We ran HSE06 on SrCuCd2F8 (Cmmm) and found that its computed energy gap is 4.34 eV.

We ran LDA+SOC on Cs3NaPd2H4 (Amm2) and found that its computed lowest direct bandgap is 0.450 eV.